Computed values

La<sub>4</sub>Ni<sub>3</sub>PdZn<sub>2</sub> (space group Cm, #8)
functional: MACE-MPA-0 (machine-learned potential)
polycrystalline transverse sound velocity: 1.490 km/s
Debye temperature from elastic constants: 180.4 K

MnAuO<sub>3</sub>(100) surface (space group P2<sub>1</sub>/m, #11), 8.9 Å thick film
functional: r2SCAN+rVV10
remark: not the ground state
net magnetization: 0.80 μB/atom

VPt<sub>3</sub>S<sub>4</sub>Se<sub>4</sub>, substitutional In on the Pt site (In<sub>Pt</sub>) (next to 3 S and 3 Se) in a sheet, 1 in every 9 substituted
functional: BLYP
remark: doubtful: it includes the strain energy of another functional's geometry
substitution energy E<sub>sub</sub>: 0.11 eV

ordered V<sub>2</sub>In<sub>0.5</sub>Al<sub>0.5</sub>C(11-20) surface (space group P-6m2, #187), 7.3 Å thick film
functional: DFT-HSE06
remark: doubtful: it includes the strain energy of another functional's geometry
surface formation energy: 2.60 J/m^2